Computed values

GaBNP (P3m1), on the lattice of AlBNP by rev-vdW-DF2 -> average nearest-neighbour interatomic distance 1.936 angstrom, average distance from the Ga site to its first coordination shell 2.242 angstrom
bcc iron (Im-3m) by PBE -> average nearest-neighbour interatomic distance 2.463 angstrom, a 2.844 angstrom, average Fe-site bond length (8 nearest neighbors) 2.463 angstrom; vs experiment: a = 2.866 Å (bcc, bulk)
In₂GaAl₃N₆ (Cm), -2.25% biaxial strain in the (001) plane, other dimensions held by PBEsol -> average nearest-neighbour interatomic distance 1.915 angstrom, smallest first-neighbour distance of nitrogen 1.845 angstrom, longest N–X distance (X = first-shell neighbor) 2.133 angstrom
Ruddlesden-Popper Sr₂ZrO₄, -4.5% biaxial strain in the (001) plane, other dimensions held by r2SCAN -> average nearest-neighbour interatomic distance 2.126 angstrom, smallest first-neighbour distance of zirconium 1.969 angstrom, longest Zr–X distance (X = first-shell neighbor) 2.120 angstrom
Ni₂Ga₂N (P4/mmm), on the lattice of Ni2Fe2N by PBEsol -> average nearest-neighbour interatomic distance 2.003 angstrom, average Ga-site bond length (2 nearest neighbors) 1.854 angstrom
GeSb2Se2Te2, sheet, +1.5% uniaxial strain along a shortest lattice vector by PBEsol -> average nearest-neighbour interatomic distance 2.831 angstrom, thickness excluding van der Waals radii 10.68 angstrom, smallest first-neighbour distance of selenium 2.617 angstrom, longest Se–X distance (X = first-shell neighbor) 2.794 angstrom, in-plane strain perpendicular to the loading direction -0.424 %
β-gallium(II) sulfide (P6₃/mmc), +2% biaxial strain in the (0001) plane, other dimensions held by PBE+D3(BJ) -> average nearest-neighbour interatomic distance 2.376 angstrom, smallest first-neighbour distance of gallium 2.376 angstrom, longest Ga–X distance (X = first-shell neighbor) 2.461 angstrom
CdSnAl₄O₈ (F-43m), on the lattice of CdZnAl4O8 by PBE -> average nearest-neighbour interatomic distance 1.950 angstrom, average Sn-site bond length (4 nearest neighbors) 2.127 angstrom
Sc₂GaN₃ (P-3m1), on the lattice of Sc2InN3 by PBE -> average nearest-neighbour interatomic distance 2.282 angstrom, average Ga-site bond length (6 nearest neighbors) 2.260 angstrom
E-phase TiNiSi, +3% biaxial strain in the (001) plane, other dimensions held by PBEsol -> average nearest-neighbour interatomic distance 2.422 angstrom, smallest first-neighbour distance of silicon 2.321 angstrom, longest Si–X distance (X = first-shell neighbor) 2.675 angstrom
ordered Ge₀.₅Sn₀.₅SSe, freestanding sheet, -2.4% biaxial strain in its plane by PBEsol -> average nearest-neighbour interatomic distance 2.485 angstrom, thickness excluding van der Waals radii 3.249 angstrom, smallest first-neighbour distance of germanium 2.443 angstrom, longest Ge–X distance (X = first-shell neighbor) 2.527 angstrom
YOI (P4/nmm), on the lattice of BiOI by PBE+D3(BJ) -> average nearest-neighbour interatomic distance 2.642 angstrom, average Y-site bond length (4 nearest neighbors) 2.263 angstrom